First-principles data

* SnGe3Se4 (space group Pm), -1.5% biaxial strain in the (001) plane: rev-vdW-DF2 (remark: doubtful: the gap is so narrow that the bands may be inverted) conduction-band effective mass 0.21 mₑ
* Hf3GeO8 (space group Cmmm), at 12 GPa: PBEsol conduction-band effective mass 0.71 mₑ
* SnBiScTe₄ (space group #160): PBEsol conduction-band effective mass 0.71 mₑ
* ordered Mg₀.₂₅Cd₀.₁₂₅Zn₀.₆₂₅Te (space group #160): PBE conduction-band effective mass 0.09 mₑ
* KSrHfBiO₆ (space group #216), biaxially strained by +0.75% in the (001) plane: r2SCAN (remark: doubtful) conduction-band effective mass 0.36 mₑ
* Bi₃AsO₇ (space group #2), biaxially strained by +1% in the (001) plane: LDA conduction-band effective mass 0.86 mₑ
* ordered Sn₀.₂₅Si₀.₇₅O₂ (space group #71): PBE conduction-band effective mass 0.34 mₑ
* MgZnI4 (space group P2/m): LDA conduction-band effective mass 0.47 mₑ
* half-Heusler TaFeSb, biaxially strained by +0.5% in the (001) plane: WC (remark: doubtful) conduction-band effective mass 0.34 mₑ
* CsAu₃O₂ (space group #164): vdW-DF-cx (remark: doubtful: it relaxed to a cell whose proportions differ from the given one's by over 8%) conduction-band effective mass 0.67 mₑ
* ordered Ba₀.₅Sr₀.₅ZrO₃ (space group #38): r2SCAN conduction-band effective mass 0.54 mₑ
* ordered In₀.₂₅Ga₀.₃₇₅Al₀.₃₇₅N (space group #6): PBEsol conduction-band effective mass 0.17 mₑ
* ordered Mg₀.₅Zn₀.₅O (space group #156), uniaxially strained by -0.75% along [0001]: PBEsol conduction-band effective mass 0.26 mₑ
* SnPtS₄ (space group #164), under biaxial strain of +2.25% in the (0001) plane, other dimensions fixed: PBE+D3(BJ) conduction-band effective mass 0.42 mₑ
* In2Ga2AlN5 (space group R3m): LDA conduction-band effective mass 0.26 mₑ
* ZrSiO₄ (space group #216): PBEsol conduction-band effective mass 0.67 mₑ